{"compound": "LiF(100) surface", "system": "reaction Li(OCH3)* → Li vacancy + Li(OCH3)(g) at a top Li atom (originally bonded to 5 F), cell area 1.18 nm²", "method": "HSE06-D3(BJ)//r2SCAN+rVV10", "remark": "not checked against measurements", "desorption energy of the etch product [eV]": 4.04}